Q: What does DFT-r2SCAN give for LuCu3S3 (R-3, rhombohedral)?
A: The mass density is 6.46 g/cm^3, the energy above the convex hull of competing phases is 8 meV per atom and the E_coh per atom is 4.53 eV atom⁻¹.
In experiments on LuCu3S3 (trigonal, P-3), the density is 6.47 g/cm³ (X-ray).

Task: estimate the DFT-r2SCAN result for Ba2Al3Ge (Pmm2, orthorhombic).
Answer: mass density 3.93 g/cm^3, energy above the convex hull of competing phases 28 meV per atom, E_coh per atom 3.55 eV atom⁻¹ and total DOS at the Fermi energy 0.49 per eV per atom

Task: estimate the r²SCAN+rVV10 result for BiIn2Te3 (P-3m1, trigonal).
Answer: mass density 7.18 g/cm^3, energy above the convex hull of competing phases 44 meV per atom, E_coh per atom 2.88 eV atom⁻¹ and total DOS at the Fermi energy 0.20 per eV per atom

Task: estimate the DFT-r2SCAN result for Zr2AlGe (Amm2, orthorhombic).
Answer: mass density 6.10 g/cm^3, energy above the convex hull of competing phases 12 meV per atom, E_coh per atom 5.48 eV atom⁻¹ and total DOS at the Fermi energy 0.46 per eV per atom